{"compound": "In + Cs system (two neutral atoms in free space)", "system": "lowest state found, referenced to the free atoms", "method": "scalar-relativistic Hartree-Fock", "remark": "not checked against measurements", "two-body interaction energy at 0.8 Å separation [eV]": 776.6, "two-body interaction energy at 0.9 Å separation [eV]": 496.0, "two-body interaction energy at 1 Å separation [eV]": 317.2, "two-body interaction energy at 1.1 Å separation [eV]": 206.7, "two-body interaction energy at 1.2 Å separation [eV]": 138.5, "two-body interaction energy at 1.3 Å separation [eV]": 95.26}
{"compound": "an isolated pair of neutral H and Zn atoms", "system": "lowest electronic state found, relative to the separate atoms", "method": "scalar-relativistic MP2", "remark": "not checked against measurements", "two-body interaction energy at 0.05 Å separation [eV]": 5921.0, "two-body interaction energy at 0.07 Å separation [eV]": 3725.7, "two-body interaction energy at 0.1 Å separation [eV]": 2194.0, "two-body interaction energy at 0.125 Å separation [eV]": 1540.5, "two-body interaction energy at 0.15 Å separation [eV]": 1132.9, "two-body interaction energy at 0.2 Å separation [eV]": 660.6}
{"compound": "Co + Sr system (two neutral atoms in free space)", "system": "lowest state found, referenced to the free atoms", "method": "scalar-relativistic LDA", "remark": "not checked against measurements", "two-body interaction energy at 0.25 Å separation [eV]": 10435.7, "two-body interaction energy at 0.3 Å separation [eV]": 6873.5, "two-body interaction energy at 0.35 Å separation [eV]": 4550.7, "two-body interaction energy at 0.4 Å separation [eV]": 3147.6, "two-body interaction energy at 0.45 Å separation [eV]": 2259.2, "two-body interaction energy at 0.5 Å separation [eV]": 1648.7}
{"compound": "Mg + S system (two neutral atoms in free space)", "system": "lowest state found, referenced to the free atoms", "method": "scalar-relativistic Hartree-Fock", "remark": "not checked against measurements", "two-body interaction energy at 1.5 Å separation [eV]": 7.680, "two-body interaction energy at 1.6 Å separation [eV]": 4.584, "two-body interaction energy at 1.8 Å separation [eV]": 1.068, "two-body interaction energy at 2 Å separation [eV]": -0.595}